| Compound | Symmetry | System | Theory | Result | experimental value |
|---|---|---|---|---|---|
| LiCN4H2O | P-1 | sheet, 1 layer | r²SCAN+D3(BJ) | theoretical lowest direct bandgap 4.698 eV | - |
| Na1 Rb1 S2 Zn1(001) slab | C2/c, monoclinic | slab thickness = 10.6 Å | MS1 | theoretical lowest direct bandgap 2.760 eV | - |
| H1 K1 Pd1(100) slab | Cmcm, orthorhombic | slab thickness = 8.2 Å | r²SCAN+SOC | theoretical lowest direct bandgap 0.721 eV | - |
| Mo3 S2 Se3 Te1 | Cm, monoclinic | atomically thin sheet, 2-layer | HSE06+D3(BJ) | theoretical lowest direct bandgap 1.120 eV; directional harmonic mean hole mass ⟨1/m_h*⟩⁻¹ 1.566 m0 | - |
| Cu1 Ir1 S2 | P2₁/m, monoclinic | - | DFT-HSE06 | theoretical lowest direct bandgap 2.108 eV | - |
| Bi2 Mg1 O6(001) slab | P4₂/mnm, tetragonal | slab thickness = 4.9 Å | HISS+SOC | theoretical lowest direct bandgap 3.567 eV | Bi2 Mg1 O6 (P42/mnm): band gap = 1.8 eV (approximate, n-type conducting) |
| Bi2Te3 | R3m | - | GW (G0W0 from r²SCAN) | theoretical lowest direct bandgap 0.706 eV | Bi2Te3 (R-3m): smallest direct gap = 0.18 eV |
| GaAl3P2As2 | P3m1 | (11-20) surface, 3.9 Å film | DFT-PBEsol | theoretical lowest direct bandgap 2.076 eV | - |